DFT results

We ran DFT-LDA on TaNbS4 (space group R3m) (1 + 1 superlattice) and found that its ΔE_f is -1.23 eV/atom.

We ran r2SCAN meta-GGA on HfTi2N (space group Cmc21) and found that its volume is 14.9 A^3/atom.

We ran DFT (PBEsol) on Rh₄CuAl₃ intermetallic (space group No. 47) and found that its volume is 13.1 A^3/atom.

When Ge₂N₄OSSi₂ (space group No. 8) (periodic 1/1 multilayer) is calculated with r2SCAN meta-GGA, the average electron effective mass is 0.42 m_0.

We ran r2SCAN meta-GGA on BCNa (space group No. 194) and found that its ΔE_f is -0.17 eV/atom.

When ordered ZnSe₀.₅S₀.₅ (space group No. 123) (periodic 1/1 multilayer) is calculated with r2SCAN meta-GGA, the volume is 17.5 A^3/atom.

We ran MACE-MPA-0 (machine-learned potential) on WPt₂Pd₂ intermetallic (space group No. 12) and found that its ΔE_f is -0.22 eV/atom.

We ran MACE-MPA-0 (machine-learned potential) on AgCdCuS₄Sn (space group No. 82) and found that its ΔE_f is -0.37 eV/atom.

We ran r2SCAN meta-GGA on BaSrCaMg (space group Pm) (2 + 2 superlattice) and found that its DOS near E_F (about ±0.4 eV) is 1.105 states/eV per atom, its isotropic shear modulus μ (Hill approximation) is 7.50 GPa, its E_Hill is 19.25 GPa, its polycrystalline Poisson's ratio ν (Hill average) is 0.283, its longitudinal wave speed c_L in a polycrystal is 3.071 km/s and its polycrystalline shear wave velocity is 1.690 km/s.

We ran SevenNet-l3i5 (machine-learned potential) on TiCo2P2 (space group P-3m1) and found that its volume is 13.2 A^3/atom.

When Hf3Ti3Te4Se2 (space group R32) (2 + 2 superlattice) is calculated with DFT (PBEsol), the ΔE_f is -0.87 eV/atom.

We ran DFT-LDA on SnPbO₂ (tin lead oxide) (space group No. 6) (periodic 3/3 multilayer) and found that its harmonic average of the effective mass of holes over crystal directions is 1.317 m_0.

When ordered In₂Se₀.₅S₀.₅ (space group No. 166) (periodic 2/2 multilayer) is calculated with DFT (PBEsol), the ΔE_f is -0.29 eV/atom.

When RuCoCuAl intermetallic (space group No. 99) is calculated with HSE06 hybrid DFT, the magnetic moment per atom is 0.57 μB per atom.

When Ta6AgAu (space group P4/mmm) (1 + 1 superlattice) is calculated with DFT (PBEsol), the volume is 17.4 A^3/atom.

We ran SCAN+rVV10 on Ca2Mn2SbAsH2 (space group P21/m) (2 + 2 superlattice) (remark: not the ground state; doubtful: the cells may be in different spin or electronic states, so their differences needn't come from the stated change) and found that its DOS near E_F (about ±0.4 eV) is 0.482 states/eV per atom, its spin polarization near the Fermi level is 1.71 % and its maximum spin magnetic moment on a single atom is 3.253 μ_B.